Calculated properties

When Ti2Ru4RhAl3 (P4mm, tetragonal) (-2.25% biaxial strain parallel to (110)) is calculated with SCAN, the density of states within about 0.2 eV of the Fermi level is 0.449 states/eV per atom.

When Li2O (dilithium oxide) (Pn-3m, cubic) is calculated with PBEsol, the hole mass (harmonic mean over directions) is 2.082 m_e.